Formula; Symmetry; Case; Theory; Frequency of the lowest Γ-point optical mode (negative values denote imaginary frequencies) [cm-1]
hexagonal YCuSn; P63mc, no. 186; on the lattice of ZrCuSn; HISS; 126.8